{"formula": "Ni7Ge2Si(100) surface", "sg": "I4/mmm, #139", "case": "thickness t = 3.6 Å", "xc": "r²SCAN", "density of electronic states g(E) within roughly 0.2 eV on either side of the Fermi level [states/eV per atom]": 0.928}
{"formula": "Nb5IrRh4(101) surface", "sg": "P4/mmm, #123", "case": "thickness t = 5.6 Å", "xc": "r²SCAN", "density of electronic states g(E) within roughly 0.2 eV on either side of the Fermi level [states/eV per atom]": 0.956}
{"formula": "RhPt2Zn", "case": "(100) film, about 8 Å thick ({110} on the underlying tetragonal axes)", "xc": "GGA-PBEsol", "density of electronic states g(E) within roughly 0.2 eV on either side of the Fermi level [states/eV per atom]": 1.017, "maximum site-projected spin moment [Bohr magnetons]": 0.000}
{"formula": "Zr3Zn2O(001) surface", "sg": "P4_132, #213", "case": "thickness t = 7.2 Å", "xc": "HSE", "density of electronic states g(E) within roughly 0.2 eV on either side of the Fermi level [states/eV per atom]": 0.506}